Computed values

Crystal; Symmetry; System; Theory; Result
trigonal Sc6SeTe8; P3m1, No. 156; biaxial ε∥ = +1%, (0001) plane; r2SCAN+rVV10; "elastic strain energy 1.576 meV/atom; mean in-plane stress σ∥ (positive = tensile) 0.905 GPa"
tetragonal SrCuMnGe2; I-4m2, No. 119; under uniaxial strain of +1% in the [001] direction; LDA; "elastic strain energy 0.484 meV/atom; uniaxial stress (tension positive) 0.712 GPa"
rhombohedral NaLi3Au4Br8; R-3m, No. 166; biaxial ε∥ = +1.2%, (0001) plane; vdW-DF2; "elastic strain energy 0.785 meV/atom; mean in-plane stress σ∥ (positive = tensile) 0.324 GPa"
orthorhombic NiGe; -; under +2.4% shear between [100] and [001]; PET-OMAD-S (machine-learned potential); "elastic strain energy 2.326 meV/atom; τ_shear 2.366 GPa"